## Ca2Ir2Sb in C2/c
DFT (r2SCAN) results
400–700 nm absorption cross section per volume of a sphere in water in the small-particle limit: 14 μm²/μm³
700–1350 nm absorption cross section per volume of a sphere in water in the small-particle limit: 6.1 μm²/μm³

## K3YTa2O8 in P-3m1
r²SCAN shifted to the HSE06 gap results
refractive index extrapolated to infinite wavelength: 1.75
clamped-ion dielectric permittivity ε(∞): 3.05
refractive index at 589 nm: 1.77
long-wavelength Δn: 0.065
Δn at 589 nm: 0.069
Abbe number: 44

## Ir1 Ni4 Ti1 in F-43m, No. 216
DFT (r2SCAN) results
electronic density of states at the Fermi level N(EF): 0.72 per eV per atom

## Au2 Cs2 K2 O1 in C2/m, No. 12
DFT (r2SCAN) results
number of electrons in occupied 5p states per Cs atom: 5.9
cesium 5p band centre (filled states only, valence band top at zero): -8.67 eV
number of electrons in occupied 3p states per K atom: 6.0
potassium 3p band centre (filled states only, valence band top at zero): -14.20 eV
number of electrons in occupied 5d states per Au atom: 9.9
gold 5d band centre (filled states only, valence band top at zero): -2.87 eV

## Hg4I in C2/m
r²SCAN+rVV10 results
product of resistivity and electron mean free path along the least favourable axis: 60.5 ×10⁻¹⁶ Ω m²

## C4H5DyN2O7S in P21/c, No. 14
r²SCAN+rVV10 shifted to the HSE06 gap results
remark: 4f levels left out
direct absorption onset at α = 1 μm⁻¹: 4.93 eV
calculated absorption onset relative to the band gap: 0.11 eV
direct absorption onset at α = 10 μm⁻¹: 4.98 eV
α_dir(589 nm): 0.00 per μm
theoretical maximum power conversion efficiency of a 0.5 μm thick solar cell from direct absorption: 0.0 %

## Ag1 Mg1 Pd1 Sr1 in R3m, No. 160
DFT (r2SCAN) results
ΔEf: -0.44 eV atom⁻¹

## Mn(SCN)2·4H2O in P21/c, No. 14
r²SCAN+rVV10 results
H–O nearest-neighbor distance: 0.97 Å
N–C nearest-neighbor distance: 1.17 Å
C–S nearest-neighbor distance: 1.63 Å
N–Mn nearest-neighbor distance: 2.09 Å

## NH4Ge3O4(BO4) in P-1
DFT (r2SCAN) results
Pugh ratio (K/G): 2.25
longitudinal sound velocity: 4.95 km/s
transverse elastic wave velocity vt: 2.61 km/s
Debye sound velocity vD: 2.92 km/s
T_Debye: 396 K
glass limit of κ_lat: 1.2 W m⁻¹ K⁻¹

## RbK2Au3P2 in R-3m
r²SCAN+rVV10 results
hole eff. mass (ab plane): 0.52 m_0
c-axis hole mass mh,c: 1.3 m_0

## Ag1 Ca1 Fe1 P1 in P4/nmm, No. 129
DFT (r2SCAN) results
product of resistivity and electron mean free path along the least favourable axis: 54.8 ×10⁻¹⁶ Ω m²

## Nd1 O1 Sb1 Zn1 in P4/nmm, No. 129, 121Sb Mössbauer effect
DFT (r2SCAN) results
chemical isomer shift of antimony with respect to InSb: 0.86 mm/s
nuclear quadrupole coupling constant of antimony: -1.81 mm/s
EFG Vzz (Sb): 4.14 ×10²¹ V/m²
Sb-site field-gradient asymmetry parameter: 0.00

## Mg4 Pt2 Y5 in Pbam, No. 55
DFT (r2SCAN) results
calculated band gap including spin-orbit coupling: 0.00 eV

## La1 N2 Ta1 in Pnma, No. 62
DFT (r2SCAN) results
product of resistivity and electron mean free path along the least favourable axis: 29.4 ×10⁻¹⁶ Ω m²

## H6 Mg3 Pt1 in Cmc21, No. 36
r²SCAN shifted to the HSE06 gap results
refractive index extrapolated to infinite wavelength: 2.75
clamped-ion dielectric permittivity ε(∞): 7.58
refractive index at 589 nm: 3.30
long-wavelength Δn: 0.098
Δn at 589 nm: 0.341
direct absorption onset at α = 1 μm⁻¹: 2.24 eV

## PtCu2Zn in P4/mmm
DFT (r2SCAN) results
Zn quadrupolar coupling constant CQ (absolute value): 12.7 MHz
highest nuclear quadrupole resonance frequency of zinc: 3.82 MHz

## Bi3 Te6 Y1 in P21/m, No. 11
r²SCAN+rVV10 shifted to the HSE06 gap results
calculated absorption onset relative to the band gap: 0.18 eV
direct absorption onset at α = 10 μm⁻¹: 1.70 eV
α_dir(589 nm): 43 per μm
theoretical maximum power conversion efficiency of a 0.5 μm thick solar cell from direct absorption: 26.3 %

## Ge3 La6 S14 in P3, No. 143
DFT (r2SCAN) results
bulk modulus B0: 64 GPa

## Rh2ZrSn in Pmmn
DFT (r2SCAN) results
ΔEf: -0.81 eV atom⁻¹

## La3Rh4Sn13 in Pm-3n
DFT (r2SCAN) results
CIE L*: 82
CIELAB a* (+ red, − green): -3
CIELAB b*: 4
C* value in CIELAB color space: 5

## Al3 Pd2 Rh1 in P-3m1, No. 164
DFT (r2SCAN) results
product of resistivity and electron mean free path along the least favourable axis: 8.78 ×10⁻¹⁶ Ω m²

## Ag3 Ba1 in Pnma, No. 62
DFT (r2SCAN) results
atomic volume: 25.4 A^3/atom

## B1 C1 Fe1 Zr1 in P4/nmm, No. 129
DFT (r2SCAN) results
total magnetic moment per atom: 0.00 μB per atom

## Ba4 Hg1 I5 in Immm, No. 71
r²SCAN+rVV10 results
atomic volume: 47.5 A^3/atom

## Am1 N3 Ta1 in Pnma, No. 62
hybrid DFT (HSE06) results
calculated band gap: 0.00 eV

## UPuCl6 in R-3
r²SCAN+U results
formation energy relative to the convex hull: 75 meV atom⁻¹
crystallographic density Dx: 4.59 g/cm3

## Ba1 Ce1 Cu1 Se2 Te1 in Cmcm, No. 63
r²SCAN+rVV10 results
selenium 4p band centre (filled states only, valence band top at zero): -3.01 eV

## Ag3 Cl6 K1 Na2 in C2/m, No. 12
r²SCAN+rVV10 results
ΔEf: -1.40 eV atom⁻¹

## Sr3Th2UN6 in C2/m
DFT (r2SCAN) results
calculated band gap including spin-orbit coupling: 0.00 eV

## Al1 Co1 U1 in P-62m, No. 189
DFT (r2SCAN) results
magnetisation μ0M: 0.39 T
spin polarization ratio at the Fermi level: 1 %

## Al17 Zn12 in I-43m, No. 217
DFT (r2SCAN) results
Drude plasma energy ħΩ_p: 5.68 eV
√⟨v_F²⟩: 7.63 ×10⁵ m/s
interconnect figure of merit ρλ: 12.8 ×10⁻¹⁶ Ω m²

## Li1 Pa1 Se4 U1 in Imma, No. 74
r²SCAN+rVV10 results
number of electrons in occupied 6d states per Pa atom: 2.4
number of electrons in occupied 5f states per Pa atom: 1.8
protactinium 5f band centre (filled states only, valence band top at zero): -1.17 eV
number of electrons in occupied 6d states per U atom: 2.0
number of electrons in occupied 5f states per U atom: 3.1
uranium 5f band centre (filled states only, valence band top at zero): -0.37 eV